Crystal & Space group & Functional & Electrons per atom (filled shells, In 5p) & Band centre from the Fermi level (filled shells, In 5p) [eV] \\
\hline
InRu6Ta5 & P2/m & DFT-r2SCAN & 2.4 & -4.03 \\